Calculated properties

1. dried amorphous SiO₂ surface with strained, exposed Si and a free OH density of 1.4 nm⁻², surface O atom (bonded to 2 Si, and to Si of the adsorbate; 0.7 Å below the adsorbate-free surface's top heavy atom) beside intact adsorbed Si(nPr)(OMe)3, θ = 0.69 nm⁻²: r2SCAN on r2SCAN+rVV10 geometries (remark: one small patch, and a learned potential made the glass; the surface is metastable, as it has a lower form) Bader charge of O (ground state) -1.62 e, Bader charge of O (with the core hole, counting its charge) -0.95 e
2. monoclinic HfO2 in P21/c, B on Hf's site, charge -1, atom: O with 3 Hf at 2.06 to 2.11 Å, 2.3 Å from the defect: DFT-r2SCAN Bader charge of O (ground state) -1.28 e, change in the Bader charge of O (from the perfect crystal) 0.07 e
3. amorphous Al2O3 with 7.2 OH per nm², surface O atom (bonded to 2 Al, and to Hf of the adsorbate; 1.3 Å below the adsorbate-free surface's top heavy atom) beside the adsorbed product of the step O-H* + HfCl4 → O-HfCl3* + HCl, coverage 0.90 per nm²: r2SCAN on r2SCAN+rVV10 geometries (remark: one small patch, and a learned potential made the glass; the surface is metastable, as it has a lower form; the product may have lower forms) Bader charge of O (ground state) -1.49 e, Bader charge of O (with the core hole, counting its charge) -0.87 e